{"compound": "monoclinic aluminum orthoniobate", "method": "MACE-MPA-0 (machine-learned potential)", "E_f [eV per atom]": -2.9}